Simulation summary

crystal; system; theory; result
gaseous [PbF2]2; -; PBE0-D3(BJ); "shortest Pb-F distance (centre to ligand) 2.043 Å; longest Pb-F distance (centre to ligand) 2.234 Å; intrinsic atomic orbital charge on the central Pb 1.22 e; Bader charge on the central Pb 1.49 e; distance between the two central atoms 3.572 Å"
gaseous PbF4⁺; doublet, cation of: lead tetrafluoride; ωB97X-D3(BJ); "shortest Pb-F distance (center to ligand) 1.917 Å; longest Pb-F distance (center to ligand) 2.082 Å; smallest F-Pb-F angle 57 degrees; largest F-Pb-F angle 138 degrees"